Computed values

According to r2SCAN+rVV10 with dielectric-dependent hybrid r2SCAN band edges, tetragonal copper gallium diselenide (110)/cubic SiGe (110) (remark: not checked against measurements) has a ΔE_c (CuGaSe2 relative to SiGe) of -0.29 eV. According to r2SCAN+rVV10 with HSE06 band edges, orthorhombic iridium monosilicide (101) on a cubic lead sulfide (100) substrate (remark: this method failed a lab check: a barrier's change between two metals on one substrate) has an n-type barrier height of 0.10 eV. At the DFT (r2SCAN) level, the 193Ir Mössbauer effect in ordered IrSn0.5Si0.5 [Pmmn, orthorhombic] shows an iridium quadrupole splitting Δ of -3.43 mm/s, an electric field gradient V_zz at Ir of -21.3 ×10²¹ V/m² and an Ir-site field-gradient asymmetry parameter of 0.51. At the r2SCAN+rVV10 level, the 197Au Mössbauer effect in rubidium mercury gold selenide (RbHgAuSe2) [P2/c, monoclinic] shows a gold quadrupole splitting Δ of -5.32 mm/s, an electric field gradient V_zz at Au of -49.7 ×10²¹ V/m² and an Au-site field-gradient asymmetry parameter of 0.22. According to DFT (r2SCAN), the 197Au Mössbauer effect in Ba-Au-Zn compound Ba8AuZn2 [C2/m, monoclinic] has a gold quadrupole splitting Δ of -1.03 mm/s, an electric field gradient V_zz at Au of -9.59 ×10²¹ V/m² and an Au-site field-gradient asymmetry parameter of 0.24. At the r2SCAN+rVV10 level, Sr2IrSbN [P4/mmm] shows an electric field gradient V_zz at Ir of -61.0 ×10²¹ V/m² and an Ir-site field-gradient asymmetry parameter of 0.00. At the r2SCAN+rVV10 with HSE06 band edges level, orthorhombic molybdenum trioxide (100)/cubic polonium dioxide (110) (remark: this method missed its lab check) shows a ΔE_c (MoO3 relative to PoO2) of -1.07 eV. At the r2SCAN+U level, sodium cobalt palladium oxide (Na3Co2PdO6) [C2, monoclinic] shows an electron density-of-states effective mass of 4.5 mₑ, a conduction band effective density of states N_c at 300 K of 2.4e+20 cm⁻³, a ΔE to next CB (same spin) of 0.03 eV, a hole effective mass m_p* of 24 mₑ, a hole DOS effective mass of 23 mₑ and a VB effective density of states at 300 K of 2.7e+21 cm⁻³. At the DFT (r2SCAN) level, the 193Ir Mössbauer spectrum of WIr2Al8 [Immm] shows an iridium quadrupole splitting Δ of 2.89 mm/s, an electric field gradient V_zz at Ir of 16.3 ×10²¹ V/m² and an Ir-site field-gradient asymmetry parameter of 0.98. At the r2SCAN + spin-orbit coupling level, In2GaVO6 [R3] shows a MCA constant of -0.15 MJ/m³ and a magnetic anisotropy ΔE of -0.10 meV per magnetic atom. According to r2SCAN + spin-orbit coupling, the V-Rh-Ir compound V3RhIr2 [P4/mmm, tetragonal] has a MCA constant of -0.032 MJ/m³ and a magnetic anisotropy ΔE of -0.0082 meV per magnetic atom. At the DFT (r2SCAN) level, CoRb2Te3O12 [R-3m, rhombohedral] shows an E_f of -1.3 eV per atom. At the DFT (r2SCAN) level, the 197Au Mössbauer effect in Ba-Ir-Ag-Au compound Ba8IrAg2Au [P2/m, monoclinic] shows a gold quadrupole splitting Δ of -0.87 mm/s, an electric field gradient V_zz at Au of -7.18 ×10²¹ V/m² and an Au-site field-gradient asymmetry parameter of 0.96. According to r2SCAN with HSE06 band edges, O_i in orthorhombic TiY2O5 [Pnma, orthorhombic] (remark: further charges may be stable) has a donor level (+/0) above E_v of 0.23 eV. According to HSE06 + spin-orbit coupling, holes in MgCd7O8 [P3m1] has a 600 K Seebeck coefficient when doped to 1e+18 carriers per cubic centimeter of 734 uV/K, a 600 K Seebeck coefficient when doped to 1e+19 carriers per cubic centimeter of 535 uV/K, a 600 K Seebeck coefficient when doped to 1e+20 carriers per cubic centimeter of 339 uV/K and a 600 K Seebeck coefficient when doped to 1e+21 carriers per cubic centimeter of 157 uV/K. At the DFT (r2SCAN) level, Ir2B3 [P63/mmc] shows an electric field gradient V_zz at Ir of -41.2 ×10²¹ V/m², an Ir-site field-gradient asymmetry parameter of 0.00, an absolute value of the nuclear quadrupole coupling constant of iridium of 814 MHz and a highest ν_NQR(Ir) of 407 MHz.